DFT results

Task: estimate the SCAN result for Ta4GaC2As in P-6m2.
Answer: mean atomic volume 14.0 Å^3/atom

Task: estimate the PET-OMat-S (machine-learned potential) result for GaAl4N5 in Immm.
Answer: mean atomic volume 8.7 Å^3/atom

Task: estimate the PET-OMat-S (machine-learned potential) result for the lead molybdenum fluoride PbMoF$_6$ in R$\bar{3}$.
Answer: mean atomic volume 20.5 Å^3/atom

Task: estimate the PET-OMat-S (machine-learned potential) result for the Ta-W-Nb compound TaWNb$_4$ in Cmmm.
Answer: mean atomic volume 17.9 Å^3/atom